Computed values

Q: What does rev-vdW-DF2 give for one aluminum atom incorporated at the ruthenium lattice site 0.2 Å below the ruthenium/silicon-terminated (110) surface of RuSi with the CsCl-type structure?
A: The signed vertical distance of Al above the clean slab's top atoms is 0.07 Å, the Al off-centering distance is 0.24 Å, the nearest-neighbor Al–Ru distance is 2.67 Å, the nearest-neighbor Al–Si distance is 2.68 Å, the AIM atomic charge q_Al is 1.45 e and the maximum displacement of the host atoms is 0.27 Å.

Task: estimate the rev-vdW-DF2//r2SCAN+rVV10 result for SiCl4 on the unhydrogenated diamond(100) (2×1) surface with symmetric C–C dimers (coverage 0.99 per nm², intact) (remark: the same calculation in r2SCAN+rVV10 missed its lab check; at best metastable, as a reacted form is lower in r2SCAN+rVV10).
Answer: adsorption energy, defined as E(adsorbate/surface) − E(surface) − E(free adsorbate) -0.38 eV

Q: What does ωB97M-V//ωB97X-D3(BJ) give for gaseous LaMe (name: methyllanthanum)?
A: The energy change on structural relaxation of the anion after vertical electron attachment is -0.02 eV.

Q: What does optB88-vdW//PBE0-D3(BJ) give for the gas-phase reaction SiH3Br → SiH3 + Br (remark: not checked against measurements)?
A: The enthalpy of reaction at 298 K is 369.9 kJ mol⁻¹.

Task: estimate the rev-vdW-DF2 result for SiI2N(CH3)2* → N(CH3)2* + SiI2* on the Si-terminated C49-TiSi2(021) surface (a < c < b) (remark: this method missed its lab check; the saddle has no imaginary mode on a rigid slab; further bonds break past the saddle).
Answer: barrier height from the adsorbed reactant to the transition state 0.40 eV

Task: estimate the r2SCAN+rVV10 result for one HCl molecule in H-free a-SiO_xC_y with 9 at.% C (cell composition Si42C10O64) (at one cell's lowest site, centred 3.29 Å from the nearest atom of the undisturbed glass, closest contact H to O 2.17 Å, at rest) (remark: the glass is a bond-switching model; for the intact gas, which may also react with the glass).
Answer: highest harmonic frequency of the guest (host atoms fixed) 2820 cm^-1, 2nd highest harmonic vibrational wavenumber of the guest in the rigid glass 360 cm^-1, guest harm. vib. freq. (3rd highest, glass fixed) 280 cm^-1, 4th highest guest harmonic frequency in the frozen-host approximation 80 cm^-1, 5th highest guest harmonic frequency in the frozen-host approximation 40 cm^-1 and 6th highest guest harmonic frequency in the frozen-host approximation 30 cm^-1

Task: estimate the ωB97X-D3(BJ) result for the reactant complex (RC) for the ligand-exchange reaction CuI + SiH2Cl2 → CuCl + SiH2ClI in the gas phase (singlet).
Answer: interatomic distance R(Cu-I) for the bond cleaved during the reaction 2.37 Å, Mayer bond order of the reaction's scissile Cu–I bond 1.03, interatomic distance R(Si-Cl) for the bond cleaved during the reaction 2.11 Å, Mayer bond order of the reaction's scissile Si–Cl bond 0.92, Cu–Cl distance (bond formed in the reaction) 2.24 Å and Mayer bond order of the new Cu–Cl bond made by the reaction 0.48

Q: What does DFT (r2SCAN) give for an In atom (bonded to 6 O; 3.04 Å from the defect) at an O vacancy holding two H (charge 0; as two H on metals; the missing O was bonded to 1 In, 1 Ga and 2 Zn; nearest metals Ga at 1.9 Å, Zn at 2.1 Å, Zn at 3.1 Å, In at 3.3 Å and In at 3.4 Å) in InGaZnO4 (amorphous, quench rate = 270 K/ps) (remark: such values missed their lab check, which had only other elements; a learned potential made the glass; includes a lasting rearrangement of the glass)?
A: The ¹¹⁵In NQCC (C_Q) is 105 MHz and the EFG asymmetry parameter η is 0.80.

Q: What does transition-state theory on optB88-vdW//r2SCAN+rVV10 give for the reaction Mo(NtBu)2(NMe2)2 → Mo(NtBu)2(NMe2)* + NMe2* (Mo(NtBu)2(NMe2)2 = bis(tert-butylimido)bis(dimethylamido)molybdenum) at a full inhibitor layer of aniline (bound by aniline → C6H6N* + ½ H2; 2.0 per nm²) on bare W(110) (1.48 nm² cell, gas at 10 Pa) (remark: not checked against measurements; an unconfirmed saddle; the product can fall back, so it assumes a further step that takes 1 s; with estimated vibrations)?
A: The log10 of net reaction events per site per second at 150 °C, disregarding competing reactions is -16.7, the log10 of net reaction events per site per second at 250 °C, disregarding competing reactions is -17.3 and the log10 of net reaction events per site per second at 350 °C, disregarding competing reactions is -17.6.

Q: What does r2SCAN ΔSCF on r2SCAN+rVV10 geometries give for a Si atom (bonded to 2 N and 2 C) of intact adsorbed SiMe2(NMe2)2 on bare monoclinic-phase ZrO2 (-111) substrate (coverage 0.75 per nm²) (remark: not checked against measurements)?
A: The XPS chemical shift of Si 2p3/2 relative to silicon bonded to 2 N and 2 C in gaseous BDMADMS is 0.82 eV, the initial-state part of the Si 2p3/2 shift (relative to Si bonded to 2 N and 2 C in gaseous SiMe2(NMe2)2) is 1.94 eV and the final-state (screening) part of the Si 2p3/2 shift (relative to Si bonded to 2 N and 2 C in gaseous SiMe2(NMe2)2) is -1.12 eV.

Task: estimate the LAK + Landauer transport result for interstitial H at the Σ9 (221)[1-10] symmetric tilt grain boundary in fluorite CoSi2 (2.36 solute atoms per nm²) (remark: the same calculation in r2SCAN missed its lab check on pure metals' clean boundaries; may not be converged).
Answer: increase in resistance-area product over the clean boundary 0.15 fΩ m², area-normalized resistance 2.21 fΩ m², mean electron reflection probability 64.0 % and G/A (Landauer) 0.2902 ×10¹⁵ S/m²

Q: What does LAK on r2SCAN geometries give for an O atom (neighbours Ga at 1.88 Å (which has 4 O), Zn at 1.95 Å (3 O), Zn at 2.23 Å (4 O), In at 2.23 Å (6 O); 2.42 Å from the defect) at an O vacancy (charge +1; the missing O was bonded to 2 In and 2 Zn; nearest metals Zn at 1.8 Å, Zn at 1.9 Å, In at 2.2 Å, In at 2.6 Å and Ga at 3.3 Å) in In-Ga-Zn oxide (amorphous, 2:1:2 metal atomic ratio) (remark: a learned potential made the glass; it may ionize in a larger cell; this form is never the stable one in HSE06)?
A: The s-orbital spin population in the atom's PAW sphere is 0.006 electrons and the p-electron spin moment of the atom within its PAW sphere is 0.044 electrons.

Task: estimate the scalar-relativistic r2SCAN result for an isolated B⁰–As⁰ atom pair (lowest electronic state found, spin-unrestricted).
Answer: excess of α over β electrons at an interatomic distance of 0.125 Å 0.00, excess of α over β electrons at an interatomic distance of 0.15 Å 0.00, excess of α over β electrons at an interatomic distance of 0.2 Å 0.00, excess of α over β electrons at an interatomic distance of 0.25 Å 0.00, excess of α over β electrons at an interatomic distance of 0.3 Å 0.00 and excess of α over β electrons at an interatomic distance of 0.35 Å 0.00

Q: What does DD-r2SCAN give for Mg on Hf's site in HfZrO4 [Pc] (net spin 1 μB at charge -1 and 0 μB at charge -2) (remark: one charge is never the lowest (negative U); such values missed their lab check)?
A: The vertical photoluminescence energy for electron capture at charge -1 is 3.32 eV.

Q: What does vdW-DF2 give for NH3 on clean Nb(110) (coverage 0.81 per nm², intact)?
A: The shortest adsorbate–surface N–Nb distance is 2.43 Å.

Task: estimate the DFT (r2SCAN) result for Al2O3 (alumina) [R-3c] (corundum-type structure, in shear on (11-20) along [1-100], other stresses relaxed).
Answer: effective elastic constant of the slowest sound wave at shear strain γ = 10.5% 81.0 GPa and effective elastic constant of the slowest sound wave at shear strain γ = 14% 44.8 GPa

Q: What does ωB97M-V//ωB97X-D3(BJ) give for the gas-phase dissociation GaMe3(NCMe)⁺ → GaMe3 + MeCN⁺ (NCMe: acetonitrile) (remark: not checked against measurements)?
A: The 0 K dissociation energy is 4.74 eV.

Q: What does detailed balance with unit sticking on optB88-vdW//rev-vdW-DF2 give for MoO2Cl on the Mo/Si-terminated (110) surface of tetragonal MoSi2 (remark: the same calculation in rev-vdW-DF2 missed its lab check on binding energies)?
A: The log10 of the rate constant for desorption in s⁻¹ at 200 °C is -27.9, the log10 of the rate constant for desorption in s⁻¹ at 300 °C is -19.8 and the log10 of the rate constant for desorption in s⁻¹ at 400 °C is -14.2.

Task: estimate the r2SCAN+rVV10 result for polar orthorhombic (Pca21) ZrO2 with Ba on 3.12% of the cation sites and compensating vacancies on 1.56% of the O sites ((001) film at 0% biaxial strain, one quasi-random Zr31BaO63 cell).
Answer: volume/cation 34.22 Å³, mean polar displacement of the anions from their fluorite sites 0.290 Å and mean of the two in-plane normal stresses (positive in tension) 0.0 GPa

Task: estimate the r2SCAN+rVV10 result for the W_4 cluster on a 1T-PtSe2 monolayer (lowest flat-lying form) (remark: the flat form isn't level).
Answer: shortest intracluster W–W distance 2.35 Å, nearest-neighbour distance to surface Se 2.41 Å, net atomic charge summed over the cluster, Bader method 1.51 e, net spin magnetisation of the cluster by Hirshfeld partitioning 0.2 μB and binding energy of the cluster to the surface, relative to the free cluster in the same frozen geometry (positive if bound) 5.06 eV

Q: What does CCSD(T)//ωB97X-D3(BJ) give for the gas-phase dissociative ionization e⁻ + BMe(AsH3) → BMe + AsH3⁺ + 2 e⁻ (remark: not checked against measurements; a ground state's spin is unsure)?
A: The thermochemical threshold at 0 K is 9.70 eV.

Task: estimate the rev-vdW-DF2 result for S absorbed interstitially just under the (111) surface of Ir (1.7 S atoms/nm², most stable site up to 2.15 Å deep) (remark: metastable, as a structure with a displaced host atom lies lower).
Answer: signed vertical distance of S above the clean slab's top atoms 0.08 Å, nearest-neighbor S–Ir distance 2.14 Å and AIM atomic charge q_S -0.16 e

Q: What does harmonic transition-state theory on r2SCAN+rVV10//rev-vdW-DF2 give for the surface reaction CH2CH(ads) + O(ads) → CH2C(ads) + OH(ads) on Mo(110) (remark: the same calculation in rev-vdW-DF2 missed its lab check on barriers)?
A: The 200 °C forward rate constant per site at unit coverages, log10(k/s⁻¹) is -2.4, the 300 °C forward rate constant per site at unit coverages, log10(k/s⁻¹) is 0.3, the 400 °C forward rate constant per site at unit coverages, log10(k/s⁻¹) is 2.2 and the log10 of the reverse reaction rate per site in s⁻¹ at unit coverages and 300 °C is 8.0.

Task: estimate the HSE06-D3(BJ)//r2SCAN+rVV10 result for the etch step (*Si)2(*SiCl)GeCl → the surface without it + GeCl2(g) (GeCl2 leaving, with its neighbour's Cl; Ge in place of the reacting Si atom) on dimer-reconstructed Si(100)-(2×1) surface with each dimer atom capped by one Cl (1.18 nm² cell) (remark: not checked against measurements).
Answer: ΔE of reaction to fully separated products, at the best site located 5.26 eV